Calculated properties

SevenNet-l3i5 (machine-learned potential) run on Hf3Pd4Si4 (space group Immm) finished: isotropic shear modulus μ (Hill approximation) = 53.31 GPa, E_VRH = 145.2 GPa, Poisson's ratio (Voigt–Reuss–Hill average) = 0.362, polycrystalline longitudinal elastic wave velocity vl = 4.966 km/s, isotropic aggregate VS = 2.309 km/s, θD from elastic constants = 305.9 K
PET-OMat-S (machine-learned potential) run on SrNiSb2O6 (space group R3) finished: isotropic shear modulus μ (Hill approximation) = 31.13 GPa, E_VRH = 79.89 GPa, elastic constant C11 = 145.6 GPa, elastic constant C12 = 71.75 GPa, elastic constant C13 = 42.29 GPa, elastic constant C33 = 51.17 GPa
PBEsol run on AgNa2O2Rb (space group I4/mmm) finished: isotropic shear modulus μ (Hill approximation) = 11.16 GPa, E_VRH = 30.63 GPa, elastic constant C11 = 67.21 GPa, elastic constant C12 = 25.24 GPa, elastic constant C13 = 27.05 GPa
PET-OMat-S (machine-learned potential) run on Pb2S4SnZn (space group C2/m) (remark: doubtful: it relaxed to a cell whose proportions differ from the given one's by over 8%) finished: isotropic shear modulus μ (Hill approximation) = 16.92 GPa, E_VRH = 40.91 GPa, Poisson's ratio (Voigt–Reuss–Hill average) = 0.209, polycrystalline longitudinal elastic wave velocity vl = 2.796 km/s, isotropic aggregate VS = 1.696 km/s, θD from elastic constants = 189.2 K
PET-MAD-S 1.6 (machine-learned potential) run on Br2CaClCs (space group Cmcm) finished: isotropic shear modulus μ (Hill approximation) = 10.70 GPa, E_VRH = 27.39 GPa, Poisson's ratio (Voigt–Reuss–Hill average) = 0.281, polycrystalline longitudinal elastic wave velocity vl = 3.158 km/s, isotropic aggregate VS = 1.744 km/s, θD from elastic constants = 177.3 K
MACE-MPA-0 (machine-learned potential) run on Al6CrZr (space group P4/mmm) finished: isotropic shear modulus μ (Hill approximation) = 82.28 GPa, E_VRH = 200.5 GPa, elastic constant C11 = 186.1 GPa, elastic constant C12 = 96.54 GPa, elastic constant C13 = 67.68 GPa, elastic constant C33 = 232.6 GPa
PBEsol run on PbN3I (space group P21/m) finished: isotropic shear modulus μ (Hill approximation) = 14.21 GPa, E_VRH = 37.24 GPa, median energy of optical excitations = 4.465 eV, Poisson's ratio (Voigt–Reuss–Hill average) = 0.310, polycrystalline longitudinal elastic wave velocity vl = 2.861 km/s
PBEsol run on CrLi2O4Pb (space group I-42m) (remark: doubtful: the cell is unstable against strain in DFT) finished: isotropic shear modulus μ (Hill approximation) = 23.41 GPa, E_VRH = 64.50 GPa, elastic constant C11 = 157.8 GPa, elastic constant C12 = 66.70 GPa, elastic constant C13 = 66.25 GPa, elastic constant C33 = 99.33 GPa
PBEsol run on FeO6Rb2Se2 (space group R-3m), on the lattice of K2FeSe2O6 finished: isotropic shear modulus μ (Hill approximation) = 29.08 GPa, E_VRH = 77.39 GPa, elastic constant C11 = 141.9 GPa, elastic constant C12 = 61.15 GPa, elastic constant C13 = 41.76 GPa, elastic constant C33 = 118.5 GPa
HSE06 run on ClLaNiO6 (space group P312) (remark: not the ground state) finished: isotropic shear modulus μ (Hill approximation) = 58.69 GPa, E_VRH = 155.7 GPa, elastic constant C11 = 254.7 GPa, elastic constant C12 = 130.8 GPa, elastic constant C13 = 92.36 GPa, elastic constant C33 = 217.4 GPa
MACE-MPA-0 (machine-learned potential) run on Ba2HgMoO6 (space group Fm-3m) finished: isotropic shear modulus μ (Hill approximation) = 31.46 GPa, E_VRH = 85.74 GPa, elastic constant C11 = 138.9 GPa, elastic constant C12 = 86.81 GPa, elastic constant C44 = 35.69 GPa, Poisson's ratio (Voigt–Reuss–Hill average) = 0.363
MACE-MPA-0 (machine-learned potential) run on NiSe8Zn5 (space group F-43m) finished: isotropic shear modulus μ (Hill approximation) = 14.39 GPa, E_VRH = 40.05 GPa, elastic constant C11 = 76.75 GPa, elastic constant C12 = 53.51 GPa, elastic constant C44 = 16.61 GPa, Poisson's ratio (Voigt–Reuss–Hill average) = 0.391